Calculated properties

When Mg-site Pb (Pb$_\text{Mg}$) in intermetallic MgSc$_3$Au$_2$ (space group Pmc2$_1$) (1 in every 4 substituted) is calculated with HSE06 (remark: doubtful: it includes the strain energy of another functional's geometry), the substitution energy E$_{sub}$ is 0.01 eV.
We ran r2SCAN+rVV10 on Ga-site In (In$_\text{Ga}$) (9-fold site) in intermetallic MnGa$_5$ (space group I4/mcm) (1 in every 20 substituted) (remark: doubtful: it includes the strain energy of another functional's geometry) and found that its substitution energy E$_{sub}$ is 0.17 eV.